Simulation summary

1. Ag8Al3 (C2/m, monoclinic), (001) face, 10.1 Å thick film: r2SCAN surface energy 1.17 J/m²
2. InGa2BAs4 (R3m), (11-20) surface, 3.9 Å film: r2SCAN+D3(BJ) (remark: doubtful: it includes the strain energy of another functional's geometry) surface energy 0.49 J/m²
3. W5Mo4 (C2/m, monoclinic), (100) face, 14.1 Å thick film: HSE06 (remark: doubtful: it includes the strain energy of another functional's geometry) surface energy 4.38 J/m²
4. ordered BaSe0.5Te0.5 (R-3m, rhombohedral), (11-20) face, 14.3 Å thick film: HSE06 surface energy 0.56 J/m²
5. UHg2 (P6/mmm, hexagonal), (10-10) face, 13.2 Å thick film: PBEsol surface energy 1.16 J/m²
6. La3Co2Ga3 (C2/m, monoclinic), (010) face, 6.5 Å thick film: PBEsol surface energy 1.38 J/m²
7. YNi2In (P63/mmc, hexagonal), (10-10) face, 3.8 Å thick film: PBEsol surface energy 1.74 J/m²
8. ordered MgSe0.25Te0.75 (R3m, rhombohedral), (11-20) face, 8.9 Å thick film: PET-MAD-S 1.6 (machine-learned potential) surface energy 0.38 J/m²
9. Ti2TaNbC3 (R3m, rhombohedral), (11-20) face, 4.6 Å thick film: BLYP (remark: doubtful: it includes the strain energy of another functional's geometry) surface energy 2.74 J/m²
10. Sr2Pt2InSn3 (Cm, monoclinic), (010) face, 8.9 Å thick film: PBEsol surface energy 0.94 J/m²
11. FrK2As (Fm-3m, cubic), (110) face, 8.8 Å thick film: HSE06 (remark: doubtful: it includes the strain energy of another functional's geometry) surface energy 0.26 J/m²
12. GaAl3N3As (P3m1, trigonal), (11-20) face, 4.9 Å thick film: HSE06 (remark: doubtful: it includes the strain energy of another functional's geometry) surface energy 0.96 J/m²
13. Sc2O (P-3m1, trigonal), (11-20) face, 6.4 Å thick film: PBEsol surface energy 1.36 J/m²
14. ZrCoGe (Pnma, orthorhombic), (010) face, 5.8 Å thick film: r2SCAN surface energy 2.20 J/m²
15. IrSi (P21/c), (010) surface, 6.8 Å film: SevenNet-l3i5 (machine-learned potential) surface energy 1.37 J/m²
16. RbScGeCl6 (P312, trigonal), (11-20) face, 13.3 Å thick film: PET-OMat-S+D3(BJ) (machine-learned potential) surface energy 0.22 J/m²